{"formula": "Ba3SrNi2Sb2O12", "sg": "P-4m2", "case": "same cell size and shape as Ba3SrNi2Bi2O12", "xc": "DFT (r2SCAN)", "real part of the complex refractive index at 589 nm": 1.790, "589 nm extinction coefficient": 0.314, "real part of the complex refractive index at 193 nm": 1.954, "193 nm extinction coefficient": 0.229}
{"formula": "NiPt3Si8", "sg": "Pm-3m", "case": "(110)-plane biaxial strain: +1.2%", "xc": "DFT (r2SCAN)", "remark": "doubtful", "real part of the complex refractive index at 589 nm": 3.545, "589 nm extinction coefficient": 1.668}
{"formula": "V3B2", "sg": "P4/mbm", "xc": "DFT (PBEsol)", "real part of the complex refractive index at 589 nm": 3.568, "real part of the complex refractive index at 193 nm": 1.456}
{"formula": "BaNb4O6", "sg": "P4/mmm", "xc": "DFT (r2SCAN)", "real part of the complex refractive index at 589 nm": 3.151, "real part of the complex refractive index at 193 nm": 1.725, "193 nm extinction coefficient": 1.428}
{"formula": "In3Au2P5", "sg": "P4/mmm", "xc": "DFT (r2SCAN)", "remark": "doubtful", "real part of the complex refractive index at 589 nm": 2.498, "193 nm extinction coefficient": 2.203}
{"formula": "Sr2MnNbO6", "sg": "Fm-3m", "case": "initial structure: I4/mmm", "xc": "DFT (r2SCAN)", "remark": "doubtful: the cell's symmetry or starting geometry may have kept it from a lower structure", "real part of the complex refractive index at 589 nm": 1.838}
{"formula": "Mg2Y3", "sg": "P4/mmm", "case": "at a pressure of 6 GPa", "xc": "optPBE-vdW", "remark": "doubtful", "real part of the complex refractive index at 589 nm": 2.897, "real part of the complex refractive index at 193 nm": 1.253}
{"formula": "HfZrMoSe6", "sg": "R3", "xc": "TASK", "remark": "doubtful", "real part of the complex refractive index at 589 nm": 3.676, "589 nm extinction coefficient": 1.024}
{"formula": "Cd2Sn2STe3", "sg": "P4mm", "xc": "DFT-LDA", "remark": "doubtful", "real part of the complex refractive index at 589 nm": 3.813, "589 nm extinction coefficient": 2.786}
{"formula": "Rb2In2PbSn", "sg": "P4mm", "xc": "DFT (PBEsol)", "real part of the complex refractive index at 589 nm": 3.510, "real part of the complex refractive index at 193 nm": 0.389, "193 nm extinction coefficient": 1.349}
{"formula": "Nb5Mn4Ru", "sg": "P4/mmm", "xc": "DFT (r2SCAN)", "remark": "doubtful: two programs disagree under PBEsol", "real part of the complex refractive index at 589 nm": 5.209, "589 nm extinction coefficient": 4.018}
{"formula": "TiPt3", "sg": "Pmmn", "xc": "DFT (PBEsol)", "remark": "doubtful: two programs disagree under PBEsol", "real part of the complex refractive index at 589 nm": 4.665, "real part of the complex refractive index at 193 nm": 1.088}
{"formula": "V6GePb", "sg": "Pm-3", "case": "at a pressure of 6 GPa", "xc": "DFT (PBEsol)", "remark": "doubtful: two programs disagree under PBEsol", "real part of the complex refractive index at 589 nm": 3.099, "589 nm extinction coefficient": 3.163}
{"formula": "Pb2CdSnSe4", "sg": "Cmmm", "xc": "DFT (PBEsol)", "remark": "doubtful: two programs disagree under PBEsol", "real part of the complex refractive index at 589 nm": 5.221}
{"formula": "Ni4Rh5Zn", "sg": "P4/mmm", "xc": "DFT (r2SCAN)", "remark": "doubtful: two programs disagree under PBEsol", "real part of the complex refractive index at 589 nm": 2.189, "589 nm extinction coefficient": 4.734, "193 nm extinction coefficient": 1.834}
{"formula": "W2AlInSe8", "sg": "Cm", "xc": "DFT (PBEsol)", "remark": "doubtful: two programs disagree under PBEsol", "real part of the complex refractive index at 589 nm": 3.081}